rev-vdW-DF2 gives the RhCl(PF3)2* + B* → Rh(PF3)2* + BCl* step on the (111) surface of Rh (remark: this method missed its lab check) an activation barrier from the separately adsorbed reactants of 0.40 eV.
PBEsol (partly with r2SCAN force constants) + T-matrix and Boltzmann transport predicts that Nb(Sn) in cassiterite (tin(IV) oxide) (net charge +1 per defect, number density 1 x 10^20/cm^3, scattering by free charge carriers excluded) (remark: the same calculation in r2SCAN missed its lab check on dopants that give free carriers; the defect's scattering is probably a little low; the change in the bonds probably reaches beyond the atoms calculated) has a mean phonon-defect scattering rate from the force-constant change alone (1.5 THz) of 0.58 ns⁻¹, a mean phonon-defect scattering rate from the force-constant change alone (2 THz) of 27 ns⁻¹, a mean phonon-defect scattering rate from the force-constant change alone (3 THz) of 36 ns⁻¹, a mean phonon-defect scattering rate from the force-constant change alone (4 THz) of 27 ns⁻¹, a mean phonon-defect scattering rate from the force-constant change alone (6 THz) of 29 ns⁻¹ and a mean phonon-defect scattering rate from the force-constant change alone (8 THz) of 79 ns⁻¹.
transition-state theory on optB88-vdW//r2SCAN+rVV10 gives Mo(CO)6 adsorbed on a full inhibitor layer of 1,2,4-triazole (bound by triazole + OH* → C2H2N3* + H2O; 3.4 per nm²), less one molecule per cell, on amorphous SiO2 with 4.1 OH per 100 Å² of surface (simulation cell cross-section 1.45 nm²) (remark: not checked against measurements; one patch of a glass that a learned potential made; the slab has a lower form; with estimated vibrations) a Arrhenius activation energy of molecular desorption (250 °C) of 0.74 eV, a log10 of the rate constant of molecular desorption in s⁻¹ (150 °C) of 7.5, a log10 of the rate constant of molecular desorption in s⁻¹ (250 °C) of 9.3 and a log10 of the rate constant of molecular desorption in s⁻¹ (350 °C) of 10.4.
HSE06 on r2SCAN geometries gives an O atom (bonded to 2 In and 1 Ga at 1.85 to 2.14 Å) in amorphous In-Ga-Zn-O (In:Ga:Zn = 2:2:1) (defect-free, melt-quenched sample 7) (remark: such values missed their lab check; a learned potential made the glass) a quadrupole coupling C_Q of ¹⁷O of 6.49 MHz.
r2SCAN+rVV10 with HSE06 band edges + a hydrogenic model with r2SCAN's band mass gives Se(As) in indium monoarsenide (InAs) (remark: spin-orbit coupling matters here, and is left out; this method missed its lab check) a transition level above valence band (+1/0) of 0.42 eV and a transition level below conduction band (+1/0) of 0.00 eV.
ωB97M-V//ωB97X-D3(BJ) predicts that the gas-phase dissociation ZnEtI⁺ → ZnI⁺ + C2H5 (remark: not checked against measurements) has a dissociation energy at 0 K of 1.98 eV.
r2SCAN predicts that the O2 interstitial in amorphous InGaZnO4 with a low mass density of 4.75 g cm⁻³ (charge -1, as a superoxide ion, with O bonded to Zn at 2.11 Å, and O bonded to In at 2.20 Å) (remark: a learned potential made the glass) has a O-O bond length of 1.325 Å, a highest harmonic wavenumber of the defect's atoms, with the host held of 1168 cm-1 and a mean Bader charge of that O of -0.38 e.
binary-encounter-Bethe (BEB) theory on Hartree-Fock orbitals with an ωB97M-V threshold predicts that gaseous HfF4(PH3) (name: tetrafluoro(phosphine)hafnium) (remark: not checked against measurements; Hartree-Fock's electronic state may differ from DFT's) has a peak total electron-impact ionization cross section of 10.7 Å² and an electron energy at the peak of the ionization cross section of 101 eV.
r2SCAN+rVV10 with HSE06 band edges gives Sc(Sn) in alpha-tin(II) oxide [P4/nmm, #129] (Δμi = 0 for all elements, relative to the elemental phases) (remark: an unsure finite-size correction; not checked against measurements) a formation energy with Fermi level in mid gap of -3.51 eV and a most stable charge with Fermi level in mid gap of 1 e.
r2SCAN+rVV10//rev-vdW-DF2 gives the reaction AlCpI2* → AlI2* + (Cp)* on Al-terminated γ-TiAl(110) (remark: this method puts whole depositions too far uphill; the slab's lower magnetic state isn't used) a reaction energy (each species adsorbed separately) of -0.28 eV.
r2SCAN+rVV10 gives the reaction O-H* + Ru(tmm)(CO)3 → O-Ru(CO)3(tmm·H)* (Ru(tmm)(CO)3 = tricarbonyl(trimethylenemethane)ruthenium) at a full inhibitor layer of ethanol (bound by EtOH + OH* → C2H5O* + H2O; 5.4 per nm²), less one molecule per cell, on amorphous Al2O3 with 7.2 OH per 100 Å² of surface (simulation cell cross-section 1.11 nm²) (remark: one patch of a glass that a learned potential made; the slab has a lower form) a Bader charge of the reacting O atom at the transition state of -1.40 e, a Bader charge of the reacting H atom at the transition state of 0.42 e, a Bader charge of the reacting Ru atom at the transition state of 1.06 e and a Bader charge of the reacting C atom at the transition state of -0.23 e.
scalar-relativistic MP2 predicts that an isolated Li⁰–Kr⁰ atom pair (ΔE = E_pair − ΣE_atom, lowest electronic state identified) (remark: not checked against measurements) has an interaction energy (0.1 Å apart) of 7567.5 eV, an interaction energy (0.125 Å apart) of 5254.7 eV, an interaction energy (0.15 Å apart) of 3806.6 eV, an interaction energy (0.2 Å apart) of 2182.1 eV, an interaction energy (0.25 Å apart) of 1377.5 eV and an interaction energy (0.3 Å apart) of 940.2 eV.